Compound, Space group, System, Theory, Remark, Result
MoS2, -, "Re substituting for Mo in a sheet, 1 in 12", DFT-PBE, -, "length of lattice vector a 3.196 Å; geometric thickness (center to center of the outermost atoms) 3.115 Å; doped-site bond distance d_avg, averaged over the 6 nearest neighbours 2.389 Å; ΔA_atom/A_atom 0.802 %"
SnLiMg, "F-43m, no. 216", "(110) surface, thickness t = 4.5 Å", DFT-PBEsol, -, ⟨dNN⟩ 2.836 Å; slab thickness d between the centres of the outermost atoms 3.457 Å; shortest interatomic distance 2.833 Å
GaAl2N3, Cm, -, DFT-PBE, -, length of lattice vector a 11.57 Å; cell parameter along the b axis 3.158 Å; c 7.477 Å
hcp Pd, P63/mmc, "neutral Pd vacancy, 36-atom cell", TPSS, doubtful, electronic density of states near the Fermi level (within about 0.4 eV) 1.652 states/eV per atom
aluminum arsenide, -, "(110) surface, thickness t = 16.2 Å", DFT-PBE, -, specific surface energy 0.7 J/m²
Cu2GaInO4, P-3m1, "neutral Ga-on-Cu antisite, 32-atom cell, from the pure elements", PET-OMat-S+D3(BJ) (machine-learned potential), -, defect formation energy -0.2 eV
NbRu2Al, Fm-3m, -, DFT (LDA), -, electronic density of states near the Fermi level (within about 0.2 eV) 0.089 states/eV per atom
VTiCN, "P4/mmm, no. 123", "neutral nitrogen-on-carbon antisite, 32-atom supercell", DFT-PBEsol, -, electronic density of states near the Fermi level (within about 0.4 eV) 0.496 states/eV per atom